Formula & Symmetry & Functional & Remark & Result \\
\hline
BaYZn & P4/mmm & PET-MAD-S 1.6 (machine-learned potential) & without LO-TO splitting & top optical phonon 142 cm-1 \\
PdCu4Sn & F-43m & PET-OMat-S (machine-learned potential) & - & energy of formation -0.1 eV/atom \\
Al3 Fe2 Ir1 & P4/mmm, tetragonal & r2SCAN & - & density of states within about 0.4 eV of the Fermi level 0.611 states/eV per atom; spin polarisation near the Fermi level -67.33 %; largest spin moment on one atom 0.739 μB \\
As2 Ga7 Sb5 & R3m, rhombohedral & Hartree-Fock & - & computed band gap 5.3 eV \\